Simulation summary

1. YYbAl₂O₆ (space group P3̄m1): r²SCAN (remark: 4f levels left out) hole conductivity effective mass (directional harmonic mean) 1.162 mₑ
2. ScB₂N₃ (space group Fmm2): r²SCAN hole conductivity effective mass (directional harmonic mean) 1.111 mₑ
3. Rb₂Te (rubidium telluride) (space group P6₃/mmc), under an applied pressure of 3 GPa: revPBE+D3(BJ) hole conductivity effective mass (directional harmonic mean) 0.449 mₑ
4. MgCl2 (space group P42/mnm), +2% biaxial strain in the (001) plane, other dimensions held: SCAN hole conductivity effective mass (directional harmonic mean) 1.570 mₑ, energy relative to the unstrained structure 5.146 meV per atom, avg. in-plane stress (+ = tension) 1.858 GPa
5. Cs₆OCl₄ (space group R3̄c): LDA (remark: doubtful) hole conductivity effective mass (directional harmonic mean) 5.123 mₑ
6. Pb₄CdSnTe₆ (space group P3̄m1): PBE hole conductivity effective mass (directional harmonic mean) 0.182 mₑ, Voigt–Reuss–Hill shear modulus 15.67 GPa, VRH-averaged elastic modulus E 41.58 GPa, elastic constant C11 59.95 GPa, elastic constant C12 29.94 GPa
7. Sc₃In₂N₅ (space group I4/mmm): PBE (remark: doubtful) hole conductivity effective mass (directional harmonic mean) 0.496 mₑ
8. Si₂N₂O (disilicon dinitride oxide) (space group Cmc2₁), -2.4% equibiaxial strain in (001): PBEsol (remark: doubtful) hole conductivity effective mass (directional harmonic mean) 4.828 mₑ
9. Au₂ZnSiSe₄ (space group I4̄): r²SCAN (remark: doubtful: the gap is so narrow that the bands may be inverted) hole conductivity effective mass (directional harmonic mean) 0.134 mₑ
10. ScGa2PO7 (space group Cm): PW91 (remark: doubtful) hole conductivity effective mass (directional harmonic mean) 4.913 mₑ
11. HfWO₅ (space group I4mm): PBE (remark: doubtful) hole conductivity effective mass (directional harmonic mean) 1.631 mₑ
12. CsRbSnBr6 (space group F-43m): PBE+D3(BJ) (remark: doubtful) hole conductivity effective mass (directional harmonic mean) 1.154 mₑ
13. BaCaMgTeO₆ (space group F4̄3m), constrained to the BaSrMgTeO₆ lattice: r²SCAN hole conductivity effective mass (directional harmonic mean) 1.211 mₑ
14. t-selenium, +1.6% equibiaxial strain in (0001): r2SCAN+D3(BJ) hole conductivity effective mass (directional harmonic mean) 0.395 mₑ, energy relative to the unstrained structure -0.042 meV per atom, avg. in-plane stress (+ = tension) 0.320 GPa; vs expt.: unstrained Se (trigonal, P3121): hole mass = 1.4 m_e (density-of-states)
15. Na₂PbO₂ (sodium plumbite) (space group C2/c), constrained to the Ag₂PbO₂ lattice: PBE (remark: doubtful) hole conductivity effective mass (directional harmonic mean) 1.723 mₑ
16. RbNaSeO₄ (space group P3̄m1): AM05 (remark: doubtful) hole conductivity effective mass (directional harmonic mean) 4.553 mₑ
17. Ga5AlP6 (space group Cm): GLLB-SC hole conductivity effective mass (directional harmonic mean) 0.255 mₑ
18. BaPSe3 (space group P21/c), +1.6% uniaxial strain along [001]: PBE hole conductivity effective mass (directional harmonic mean) 1.141 mₑ, energy relative to the unstrained structure 0.746 meV per atom, stress along the uniaxial loading direction (positive for tension) 0.503 GPa
19. W₄Se₅Te₃ (space group Cm), [100], [010] shear strain component = +3.6%: PBE+D3(BJ) (remark: doubtful) hole conductivity effective mass (directional harmonic mean) 1.094 mₑ
20. Sc3InN4 (space group R-3m), -3% biaxial strain in the (0001) plane: LAK hole conductivity effective mass (directional harmonic mean) 0.418 mₑ
21. Pb₂SnTiO₆ (space group P4mm): LDA hole conductivity effective mass (directional harmonic mean) 0.567 mₑ
22. ScCuTi₂O₆ (space group I4̄2m): optB88-vdW (remark: doubtful) hole conductivity effective mass (directional harmonic mean) 4.275 mₑ
23. rock-salt MgS (space group Fm-3m), +2% biaxial strain in the (001) plane: WC hole conductivity effective mass (directional harmonic mean) 0.480 mₑ
24. Cu₂Se (copper(I) selenide) (space group Pn3̄m), under an applied pressure of 3 GPa: PBE (remark: doubtful) hole conductivity effective mass (directional harmonic mean) 0.724 mₑ; vs expt.: Cu2Se (phase not stated) at ambient pressure: hole mass = 0.5 m_e (300 K)
25. Sc₄AlGaN₆ (space group C2/m), (001)-plane biaxial strain: +2.4%, cell clamped out of plane: PBEsol hole conductivity effective mass (directional harmonic mean) 0.429 mₑ, energy relative to the unstrained structure 19.54 meV per atom, avg. in-plane stress (+ = tension) 11.85 GPa
26. ZnV₂O₆ (zinc metavanadate) (space group C2/m): BLYP hole conductivity effective mass (directional harmonic mean) 2.340 mₑ
27. Mo₄SSe₇ (space group P3m1), -0.8% equibiaxial strain in (0001): optB88-vdW hole conductivity effective mass (directional harmonic mean) 1.183 mₑ
28. CdZnS₂ (space group R3m): r²SCAN hole conductivity effective mass (directional harmonic mean) 0.406 mₑ
29. Ge₂As₂Te₅ (space group P3̄m1): r²SCAN (remark: doubtful: the gap is so narrow that the bands may be inverted) hole conductivity effective mass (directional harmonic mean) 0.052 mₑ
30. Cs2FeGaS4 (space group C2), +3% biaxial strain in the (001) plane, other dimensions held: WC (remark: doubtful) hole conductivity effective mass (directional harmonic mean) 2.829 mₑ
31. LiBiSn₂O₆ (space group P4/mmm): PBE (remark: doubtful) hole conductivity effective mass (directional harmonic mean) 1.622 mₑ
32. Sn2OF2 (space group C2/m): LDA hole conductivity effective mass (directional harmonic mean) 0.639 mₑ